Relaxed structures from a DFT study of the reaction PH2C(CH3)3(g) → PHC(CH3)3* + H* (dissociative adsorption; PHC(CH3)3 goes to the Ga atom and H to the As atom) at two bonded surface atoms (bare Ga and bare As) on clean GaAs(111)A-2×2

They can include metastable forms and reference structures, such as a clean host or a free molecule. Learned potentials proposed many of the starting structures, and made any amorphous part.

A slab (As48C4Ga45H20P), relaxed in r2SCAN+rVV10 with the first 33 atoms held:
118
Lattice="13.834 0 0 6.917 11.9806 0 0 0 30" pbc="T T F"
H 6.917 0 6
H 3.458 1.997 6
H 10.375 1.997 6
H 13.834 3.994 6
H 3.459 5.99 6
H 10.376 5.99 6
H 6.917 7.987 6
H 10.376 9.984 6
H 17.293 9.984 6
As 0 0 7.53
As 6.917 0 7.53
As 3.458 1.997 7.53
As 10.375 1.997 7.53
As 6.917 3.994 7.53
As 13.834 3.994 7.53
As 3.459 5.99 7.53
As 10.376 5.99 7.53
As 6.917 7.987 7.53
As 13.834 7.987 7.53
As 10.376 9.984 7.53
As 17.293 9.984 7.53
Ga 2.306 0 8.345
Ga 9.223 0 8.345
Ga 5.764 1.997 8.345
Ga 12.681 1.997 8.345
Ga 2.306 3.994 8.345
Ga 9.223 3.994 8.345
Ga 5.764 5.99 8.345
Ga 12.681 5.99 8.345
Ga 9.223 7.987 8.345
Ga 16.14 7.987 8.345
Ga 5.764 9.984 8.345
Ga 12.681 9.984 8.345
As 2.359 0.001 10.796
As 9.223 0.002 10.766
As 5.737 1.951 10.795
As 12.653 2.044 10.793
As 9.277 3.995 10.796
As 16.138 3.995 10.766
As 12.653 5.945 10.794
As 5.738 6.037 10.795
As 9.223 7.987 10.766
As 16.193 7.988 10.796
As 5.738 9.935 10.792
As 12.654 10.033 10.793
Ga 8.06 2.015 11.568
Ga 14.975 1.981 11.562
Ga 4.629 3.994 11.562
Ga 8.061 5.974 11.569
Ga 14.975 6.008 11.563
Ga 11.549 7.99 11.562
Ga 8.06 9.999 11.563
Ga 14.977 9.97 11.563
Ga 18.467 11.977 11.559
Ga 4.612 0.001 11.721
Ga 11.529 3.995 11.724
Ga 4.612 7.986 11.721
As 11.512 0.003 14.006
As 8.084 1.989 14.021
As 14.991 2.01 14.016
As 4.599 3.994 14.014
As 8.084 6.002 14.023
As 14.992 5.979 14.018
As 11.511 7.983 14.012
As 8.077 9.969 14.017
As 14.993 9.999 14.018
As 4.612 0.001 14.14
As 11.53 3.996 14.14
As 4.612 7.988 14.14
Ga 6.92 3.995 14.799
Ga 13.829 7.99 14.791
Ga 20.746 11.978 14.789
Ga 6.945 0.007 14.921
Ga 3.443 2.021 14.916
Ga 10.373 1.979 14.926
Ga 13.857 3.995 14.927
Ga 3.445 5.968 14.918
Ga 10.37 6.007 14.938
Ga 6.944 7.983 14.925
Ga 10.366 9.959 14.917
Ga 17.282 10.01 14.917
As 13.823 -0.001 17.29
As 6.889 3.996 17.28
As 13.823 7.991 17.292
As 7.187 0.012 17.417
As 10.23 1.735 17.378
Ga 5.647 1.851 17.428
Ga 12.579 2.15 17.429
As 3.288 2.247 17.406
As 14.113 3.997 17.422
As 17.125 5.738 17.408
Ga 12.577 5.839 17.435
Ga 5.652 6.139 17.437
As 10.225 6.241 17.398
As 7.19 7.982 17.42
Ga 16.305 7.988 17.427
As 10.218 9.728 17.407
Ga 19.497 9.83 17.434
Ga 12.581 10.138 17.436
As 17.135 10.237 17.407
Ga 9.388 11.975 17.426
Ga 9.36 3.981 17.7
H 8.744 1.2 20.015
H 6.746 2.767 20.173
P 9.346 4.104 20.182
H 10.685 4.141 20.635
H 8.926 5.356 20.686
C 9.045 1.499 21.021
H 10.132 1.414 21.087
C 7.044 3.006 21.196
C 8.562 2.908 21.372
H 6.67 4.004 21.435
H 8.609 0.789 21.73
H 6.558 2.292 21.866
C 8.955 3.27 22.804
H 10.034 3.199 22.952
H 8.637 4.281 23.067
H 8.473 2.574 23.497

A slab (As48C4Ga45H20P), relaxed in r2SCAN+rVV10 with the first 33 atoms held:
118
Lattice="13.834 0 0 6.917 11.9806 0 0 0 30" pbc="T T F"
H 6.917 0 6
H 3.458 1.997 6
H 10.375 1.997 6
H 13.834 3.994 6
H 3.459 5.99 6
H 10.376 5.99 6
H 6.917 7.987 6
H 10.376 9.984 6
H 17.293 9.984 6
As 0 0 7.53
As 6.917 0 7.53
As 3.458 1.997 7.53
As 10.375 1.997 7.53
As 6.917 3.994 7.53
As 13.834 3.994 7.53
As 3.459 5.99 7.53
As 10.376 5.99 7.53
As 6.917 7.987 7.53
As 13.834 7.987 7.53
As 10.376 9.984 7.53
As 17.293 9.984 7.53
Ga 2.306 0 8.345
Ga 9.223 0 8.345
Ga 5.764 1.997 8.345
Ga 12.681 1.997 8.345
Ga 2.306 3.994 8.345
Ga 9.223 3.994 8.345
Ga 5.764 5.99 8.345
Ga 12.681 5.99 8.345
Ga 9.223 7.987 8.345
Ga 16.14 7.987 8.345
Ga 5.764 9.984 8.345
Ga 12.681 9.984 8.345
As 2.36 0 10.796
As 9.224 0.003 10.766
As 5.738 1.951 10.795
As 12.654 2.044 10.794
As 9.277 3.995 10.796
As 16.139 3.995 10.765
As 12.653 5.944 10.794
As 5.739 6.037 10.795
As 9.224 7.988 10.766
As 16.194 7.989 10.796
As 5.738 9.935 10.793
As 12.656 10.033 10.793
Ga 1.143 1.981 11.562
Ga 8.061 2.015 11.568
Ga 4.63 3.994 11.561
Ga 8.062 5.975 11.567
Ga 14.976 6.008 11.562
Ga 11.55 7.99 11.561
Ga 8.06 9.999 11.563
Ga 14.978 9.97 11.563
Ga 18.468 11.978 11.561
Ga 4.613 0 11.721
Ga 11.529 3.993 11.726
Ga 4.613 7.986 11.722
As 11.513 0.004 14.009
As 1.159 2.01 14.015
As 8.085 1.987 14.022
As 4.599 3.994 14.013
As 8.085 6.003 14.02
As 14.993 5.98 14.015
As 11.511 7.983 14.01
As 8.078 9.969 14.018
As 14.995 10.001 14.018
As 4.613 0.001 14.14
As 11.529 3.994 14.141
As 4.614 7.987 14.141
Ga 6.921 3.996 14.793
Ga 13.83 7.992 14.787
Ga 6.914 11.978 14.787
Ga 6.945 0.007 14.926
Ga 3.446 2.02 14.917
Ga 10.372 1.978 14.935
Ga 13.858 3.994 14.922
Ga 3.445 5.968 14.917
Ga 10.369 6.008 14.937
Ga 6.946 7.982 14.926
Ga 10.367 9.959 14.917
Ga 17.284 10.009 14.918
As 13.83 0.001 17.289
As 6.895 3.999 17.274
As 13.829 7.997 17.289
As 7.194 0.012 17.42
As 10.235 1.735 17.393
Ga 5.659 1.855 17.438
Ga 12.587 2.15 17.423
As 3.297 2.249 17.406
As 14.118 4 17.415
As 17.128 5.741 17.408
Ga 12.585 5.848 17.42
Ga 5.655 6.142 17.437
As 10.23 6.24 17.392
As 7.196 7.982 17.421
Ga 16.313 7.992 17.426
As 10.221 9.73 17.408
Ga 19.503 9.832 17.435
Ga 12.583 10.143 17.434
As 17.141 10.241 17.41
Ga 9.395 11.978 17.425
Ga 9.375 3.983 17.704
H 11.889 4.39 19.992
P 8.964 4.06 20.149
H 11.034 2.04 20.404
H 8.379 5.292 20.517
H 7.964 3.19 20.64
H 11.218 5.773 20.872
C 11.497 4.72 20.957
C 10.726 2.373 21.397
C 10.32 3.849 21.402
H 9.91 1.729 21.73
H 12.304 4.64 21.691
H 11.568 2.231 22.079
C 9.835 4.266 22.79
H 9.554 5.32 22.816
H 8.978 3.672 23.112
H 10.641 4.114 23.514
